Calculated properties

| compound | space group | case | theory | remark | result |
|---|---|---|---|---|---|
| AlGa3As3Sb | Cm, No. 8 | - | MACE-MPA-0 (machine-learned potential) | - | θ_D from elastic constants 277.8 K |
| YScAlN3 (yttrium scandium aluminum nitride) | P3m1, No. 156 | (11-20) face, 6.3 Å thick film | GGA-PBEsol | - | valence band maximum below the vacuum level 3.37 eV |
| WVN2 (tungsten vanadium nitride) | P6_3/mmc, No. 194 | v(W) (q = 0) center, relative to the pure elements, supercell of 32 atoms | GGA-PBEsol | doubtful: it includes the strain energy of another functional's geometry | formation energy E_f 1.35 eV |
| SrTiNi2Sb2 (strontium titanium nickel antimonide) | R3m, No. 160 | (11-20) face, 6.5 Å thick film | GGA-PBE | - | electron affinity 3.71 eV |